Formula  Space group  Case  Functional  Average distance d_avg from Si to the 4 nearest atoms [Å]  Average distance d_avg from Ge to the 4 nearest atoms [Å]
Na4SiGeO6  Cm  superlattice, 2/2 stacking  DFT-LDA  1.646  1.758